At the transition-state theory on r²SCAN+rVV10 (no better than guessing on published processes) level, the initial uptake of MoCl5 after the inhibitor CF3COOH (100 Pa; a layer with a one-molecule gap in each cell wherever it stays) on bare W(110) versus amorphous Si3N4 with 4.3 NH2 and 4.3 NH per nm² (precursor at 10 Pa) (remark: this method missed its lab check on sticking probabilities; first steps on ideal surfaces, not a film's selectivity; one patch of a glass that a learned potential made; the slab has a lower form; this approach missed its lab check on selectivity; uptake on Si3N4 is rough; uptake on W(110) is rough) shows a log10 of the W(110)/Si$_3$N$_4$ uptake rate ratio at 250 °C of 6.7 and a log10 of the W(110)/Si$_3$N$_4$ uptake rate ratio at 400 °C of 6.3.